## GaP, Ru_Ga, defect charge of +1
GGA-PBEsol results
remark: from a small supercell, whose images affect the defect strongly
distance between Ru and its 4 nearest P neighbours: 2.26 Å
Ru–P bond-stretching force constant (4 nearest P neighbours): 10.3 eV/Å²